DFT results

When Am6ZrO12 (#148) is calculated with DFT (r2SCAN), the calculated band gap with spin-orbit coupling is 0.00 eV. When Fe3Pt13 (#38) is calculated with DFT (r2SCAN) (remark: metallic, and in good metals electrons carry most of the heat), the bulk over shear modulus is 3.50, the longitudinal sound speed is 4.24 km/s, the transverse sound speed is 1.93 km/s, the mean sound speed is 2.17 km/s, the Debye temperature is 263 K and the minimum lattice thermal conductivity is 0.74 W/(m K). When Ba4SnI4 (#12) is calculated with r²SCAN+rVV10, the distance to the next valence band is 0.38 eV. When TiMnAu4 (P4/mmm) is calculated with DFT (r2SCAN), the mean Bader basin volume (Ti) is 10.1 Å³, the mean Bader basin volume (Mn) is 11.0 Å³ and the mean Bader basin volume (Au) is 20.1 Å³.